First-principles data

Na2AlGaS4 (I-42m) was studied in r²SCAN (remark: without LO-TO splitting), where its top zone-centre optical mode equals 464 1/cm. IrRu2 (Immm) was studied in HSE06, where its computed energy band gap equals 0.00 eV. BaAgAl3 (I4mm) (fixed BaAgGa3 cell) was studied in HSE06, where its DOS near EF (about ±0.2 eV) equals 0.379 states/eV per atom. BaMgBiF (P4/nmm) was studied in PET-MAD-S 1.6 (machine-learned potential) (remark: without LO-TO splitting), where its top zone-centre optical mode equals 272 1/cm. 3R-tantalum diselenide (at 2 gigapascals) was studied in r²SCAN+rVV10, where its DOS near EF (about ±0.2 eV) equals 0.754 states/eV per atom and its Fermi-surface average of vF equals 2.818 10⁵ m/s. Within r²SCAN, K2AlH5 (P4/mmm) is found to have a computed energy band gap of 2.74 eV. Within HISS, Mg4IrCu (I422) (at 2.5 gigapascals) is found to have a computed energy band gap of 0.00 eV. CaLa3Fe4C4 (I4mm) was studied in PBEsol, where its enthalpy of formation equals -0.25 eV per atom. Within PBEsol, thallium hafnium bromide (Tl2HfBr6) (C2/m) is found to have an enthalpy of formation of -1.31 eV per atom. Within PET-MAD-S 1.6 (machine-learned potential), Ti2TaIr (P42/mmc) is found to have an enthalpy of formation of -0.58 eV per atom. MgCd3S3Se (Cm) was studied in PET-OMAD-S (machine-learned potential), where its enthalpy of formation equals -0.80 eV per atom. Within PBEsol+D3(BJ), Cd8SeTe7 (P-42m) (on the lattice of Hg8SeTe7) is found to have a computed energy band gap of 0.55 eV. Mg3YZn4 (P4/mmm) was studied in PBEsol, where its DOS near EF (about ±0.2 eV) equals 0.418 states/eV per atom. Within optB86b-vdW, Hf2TiZr6Ag3 (Cmmm) (remark: doubtful: it includes the strain energy of another functional's geometry) is found to have an alloy formation enthalpy from the P4/mmm parent compounds HfZr2Ag and TiZr2Ag of 5.204 meV per atom. MgHg3Te4 (I-42m) was studied in HSE06, where its computed minimum direct band gap equals 0.731 eV. BaMg2As2O8 (R-3) (at 1.5 gigapascals) was studied in PBEsol, where its mean atomic volume equals 12.6 Å³ per atom. ScKSe2 (R3m) was studied in HSE06, where its computed minimum direct band gap equals 2.626 eV. MgCd2Zn2O5 (Imm2) was studied in r²SCAN, where its harmonic average of the effective mass of holes over crystal directions equals 0.627 m0, its Voigt–Reuss–Hill shear modulus equals 27.94 GPa, its modulus of elasticity (Hill average) equals 78.08 GPa, its VRH Poisson's ratio equals 0.397 and its longitudinal sound speed in the polycrystalline material equals 5.366 km/s. potassium phosphide (K3P) (P6_3/mmc) was studied in BLYP, where its computed minimum direct band gap equals 0.307 eV. AgCuSb (F-43m) was studied in PET-OMAD-S (machine-learned potential), where its mean atomic volume equals 19.8 Å³ per atom. Within PBEsol+U+D3(BJ), ZnGa2SiO6 (P-3m1) is found to have a mean atomic volume of 10.5 Å³ per atom. V2MoFe (Fm-3m) was studied in LDA, where its lowest ω_opt(Γ) (< 0 if imaginary) equals 229.2 1/cm. Within PBEsol, Pt3Sn2S2 (R-3m) (remark: doubtful: the cell is unstable against strain in DFT) is found to have a C11 of 76.08 GPa, a C12 of 84.10 GPa, a C13 of 69.04 GPa, a C33 of 179.8 GPa and a C44 of 29.92 GPa. Within LDA (VWN), scandium digermanide (ScGe2) (Cmcm) ((001) biaxial strain, ε = +2%) is found to have a DOS near EF (about ±0.2 eV) of 0.447 states/eV per atom.